DFT results

We ran r2SCAN meta-GGA on SrTiN₂ (P4/nmm) and found that its E_form is -1.6 eV per atom.